Compound  Case  Functional  Bader charge of C (ground state) [e]  Bader charge of C (with the core hole, counting its charge) [e]  Adsorbate's gain of Bader electrons with the core hole (which overstates the charge transfer)
bare Rh(111)  C atom (bonded to 3 H and O) of intact adsorbed SiMe3(OMe), coverage 1.01 per nm²  r2SCAN on r2SCAN+rVV10 geometries  0.44  -0.63  0.39